- Ge1 Rb2 Se4 Zn1 (I-42m): a fit to the RPA's screening (on r²SCAN's bands) inverse screening length μ 1.20 Å⁻¹
- As7 K3 (P1): a fit to the RPA's screening (on r²SCAN's bands) inverse screening length μ 1.10 Å⁻¹
- LiBa2AgAs2 (P-6m2): a fit to the RPA's screening (on r²SCAN's bands) inverse screening length μ 1.19 Å⁻¹
- As1 Li7 O10 Si2 (Cm): a fit to the RPA's screening (on r²SCAN's bands) inverse screening length μ 1.39 Å⁻¹
- Al1 As2 Ga1 (R3m): a fit to the RPA's screening (on r²SCAN's bands) inverse screening length μ 1.18 Å⁻¹
- Cs2TlCl3 (P-3m1): a fit to the RPA's screening (on r²SCAN's bands) inverse screening length μ 1.24 Å⁻¹
- cubic perovskite caesium calcium fluoride: a fit to the RPA's screening (on r²SCAN's bands) inverse screening length μ 1.41 Å⁻¹
- alpha-cadmium indium selenide: a fit to the RPA's screening (on r²SCAN's bands) inverse screening length μ 1.18 Å⁻¹
- thiogallate-type cadmium aluminum sulfide: a fit to the RPA's screening (on r²SCAN's bands) inverse screening length μ 1.24 Å⁻¹
- LiGaS2 (I-42d): a fit to the RPA's screening (on r²SCAN's bands) inverse screening length μ 1.22 Å⁻¹
- BaSiF6 (R-3m): a fit to the RPA's screening (on r²SCAN's bands) inverse screening length μ 1.51 Å⁻¹
- F6 Lu1 Na1 Tl2 (I4/m): a fit to the RPA's screening (on r²SCAN's bands) inverse screening length μ 1.29 Å⁻¹
- Li<sub>2</sub>BeH<sub>4</sub> (lithium tetrahydridoberyllate) (P2<sub>1</sub>/c): a fit to the RPA's screening (on r²SCAN's bands) inverse screening length μ 1.16 Å⁻¹
- As1 Br1 Cl4 Cs2 (I4mm): a fit to the RPA's screening (on r²SCAN's bands) inverse screening length μ 1.20 Å⁻¹
- Sr3PbI4F4 (P4mm): a fit to the RPA's screening (on r²SCAN's bands) inverse screening length μ 1.25 Å⁻¹
- B1 Cs1 S4 Si1 (I-4): a fit to the RPA's screening (on r²SCAN's bands) inverse screening length μ 1.22 Å⁻¹
- Ir1 P1 S1 (Pca2<sub>1</sub>): a fit to the RPA's screening (on r²SCAN's bands) inverse screening length μ 1.45 Å⁻¹
- Br5 Cs1 Sr2 (I4/mcm): a fit to the RPA's screening (on r²SCAN's bands) inverse screening length μ 1.22 Å⁻¹
- Ca2 Cl6 Pb1 (Immm): a fit to the RPA's screening (on r²SCAN's bands) inverse screening length μ 1.27 Å⁻¹
- GeNCl (Pca21): a fit to the RPA's screening (on r²SCAN's bands) inverse screening length μ 1.28 Å⁻¹
- Ca2 F6 Sr1 (P-3m1): a fit to the RPA's screening (on r²SCAN's bands) inverse screening length μ 1.50 Å⁻¹
- TlAuS2 (P4/mbm): a fit to the RPA's screening (on r²SCAN's bands) inverse screening length μ 1.22 Å⁻¹
- Ba2 Br5 Rb1 (P2<sub>1</sub>/c): a fit to the RPA's screening (on r²SCAN's bands) inverse screening length μ 1.21 Å⁻¹
- B3 Ge1 Na1 (Cmcm): a fit to the RPA's screening (on r²SCAN's bands) inverse screening length μ 1.26 Å⁻¹